Simulation summary

Within TASK, V_O near the interfaces of SiO₂ on the two polar faces of 4H-SiC (3.8 Å inside the a-SiO₂ layer, measured from interface 2 with the C-face (0001̄) of 4H-SiC, site bonded to 2 Si atoms) (remark: one site in one model; a metastable level in HSE06; the same calculation in HSE06 missed its lab check) is found to have a thermodynamic transition level ε(+2/+1) relative to the 4H-SiC valence band maximum of 1.53 eV and a thermodynamic transition level ε(+1/0) relative to the 4H-SiC valence band maximum of 0.06 eV.